Computed values

Compound, Space group, Case, Theory, Remark, Result
palladium thiophosphate, P-3m1, -, DFT-LDA, -, directional harmonic mean hole mass ⟨1/m_h*⟩⁻¹ 1.195 mₑ
chalcopyrite magnesium silicon phosphide, -, -1.6% uniaxial strain along [001], DFT (PBEsol), -, "directional harmonic mean hole mass ⟨1/m_h*⟩⁻¹ 0.336 mₑ; E(ε) − E(0) 0.494 meV/atom; uniaxial stress (+ tensile, − compressive) -0.454 GPa"
GaB3N2P2, Pmm2, -, PBE+D3(BJ), -, directional harmonic mean hole mass ⟨1/m_h*⟩⁻¹ 0.526 mₑ
HfZrCl8, P2, -0.75% biaxial strain in the (001) plane, PBE+D3(BJ), doubtful, directional harmonic mean hole mass ⟨1/m_h*⟩⁻¹ 1.991 mₑ
Li8PbO6, R-3, -, LAK, doubtful, directional harmonic mean hole mass ⟨1/m_h*⟩⁻¹ 1.650 mₑ
ZrSSe, -, sheet, DFT (PBE), -, directional harmonic mean hole mass ⟨1/m_h*⟩⁻¹ 0.198 mₑ
Hf2ZrS6, P-3m1, +3% shear strain between [11-20] and [1-100], DFT-LDA, -, directional harmonic mean hole mass ⟨1/m_h*⟩⁻¹ 0.594 mₑ
tin selenide, -, sheet, DFT (PBEsol), doubtful, directional harmonic mean hole mass ⟨1/m_h*⟩⁻¹ 0.082 mₑ